DFT results

Sr2Bi2O7 in Imma
functional: G0W0 from r2SCAN (with r2SCAN's spin-orbit coupling added)
calculated Eg^dir (G0W0+SOC): 2.12 eV
calculated G₀W₀+SOC gap difference Eg(direct) − Eg(fundamental): 0.16 eV

trigonal SeS (selenium monosulfide) in P3221
functional: G0W0 from r2SCAN (with r2SCAN's spin-orbit coupling added)
calculated Eg^dir (G0W0+SOC): 3.19 eV
calculated G₀W₀+SOC gap difference Eg(direct) − Eg(fundamental): 0.22 eV

orthorhombic Ir2SnSb4Te in Pnnm
functional: G0W0 from r2SCAN (with r2SCAN's spin-orbit coupling added)
calculated Eg^dir (G0W0+SOC): 0.76 eV
calculated G₀W₀+SOC gap difference Eg(direct) − Eg(fundamental): 0.00 eV

magnesium aluminium oxide spinel in Fd-3m
functional: G0W0 from r2SCAN
calculated Eg^dir (G0W0+SOC): 8.74 eV
calculated G₀W₀+SOC gap difference Eg(direct) − Eg(fundamental): 0.00 eV

W(N3)6 in P-3
functional: G0W0 from r2SCAN (with r2SCAN's spin-orbit coupling added)
calculated Eg^dir (G0W0+SOC): 3.50 eV
calculated G₀W₀+SOC gap difference Eg(direct) − Eg(fundamental): 0.02 eV

monoclinic HfGe4O10 in C2/m
functional: G0W0 from r2SCAN (with r2SCAN's spin-orbit coupling added)
calculated Eg^dir (G0W0+SOC): 6.45 eV
calculated G₀W₀+SOC gap difference Eg(direct) − Eg(fundamental): 0.09 eV

monoclinic Li2SnO3 (lithium metastannate) in C2/m
functional: G0W0 from r2SCAN (with r2SCAN's spin-orbit coupling added)
calculated Eg^dir (G0W0+SOC): 6.17 eV
calculated G₀W₀+SOC gap difference Eg(direct) − Eg(fundamental): 0.15 eV

tetragonal N2O3 (nitrogen(III) oxide) in P-421m
functional: G0W0 from r2SCAN
calculated Eg^dir (G0W0+SOC): 6.90 eV
calculated G₀W₀+SOC gap difference Eg(direct) − Eg(fundamental): 0.00 eV

triclinic TaTe2Cl6 in P-1
functional: G0W0 from r2SCAN (with r2SCAN's spin-orbit coupling added)
calculated Eg^dir (G0W0+SOC): 1.86 eV
calculated G₀W₀+SOC gap difference Eg(direct) − Eg(fundamental): 0.00 eV

orthorhombic CaSn2O3 in Pnma
functional: G0W0 from r2SCAN (with r2SCAN's spin-orbit coupling added)
calculated Eg^dir (G0W0+SOC): 2.83 eV
calculated G₀W₀+SOC gap difference Eg(direct) − Eg(fundamental): 0.11 eV

orthorhombic Ga2Al2GeSb2Te in P21212
functional: G0W0 from r2SCAN (with r2SCAN's spin-orbit coupling added)
calculated Eg^dir (G0W0+SOC): 1.24 eV
calculated G₀W₀+SOC gap difference Eg(direct) − Eg(fundamental): 0.21 eV

Zn2Ga4Se5S3 in P21
functional: G0W0 from r2SCAN (with r2SCAN's spin-orbit coupling added)
calculated Eg^dir (G0W0+SOC): 2.70 eV
calculated G₀W₀+SOC gap difference Eg(direct) − Eg(fundamental): 0.00 eV

cubic Cs9SbTe3 in Pm-3m
functional: G0W0 from r2SCAN (with r2SCAN's spin-orbit coupling added)
calculated Eg^dir (G0W0+SOC): 1.69 eV
calculated G₀W₀+SOC gap difference Eg(direct) − Eg(fundamental): 0.00 eV

triclinic Ag2HfI2Cl4 in P-1
functional: G0W0 from r2SCAN (with r2SCAN's spin-orbit coupling added)
calculated Eg^dir (G0W0+SOC): 4.13 eV
calculated G₀W₀+SOC gap difference Eg(direct) − Eg(fundamental): 0.24 eV

Rb2Ba3Sr8Te12 in R-3m
functional: G0W0 from r2SCAN (with r2SCAN's spin-orbit coupling added)
calculated Eg^dir (G0W0+SOC): 2.79 eV
calculated G₀W₀+SOC gap difference Eg(direct) − Eg(fundamental): 0.00 eV

orthorhombic CdZnSeS in P2221
functional: G0W0 from r2SCAN (with r2SCAN's spin-orbit coupling added)
calculated Eg^dir (G0W0+SOC): 2.30 eV
calculated G₀W₀+SOC gap difference Eg(direct) − Eg(fundamental): 0.00 eV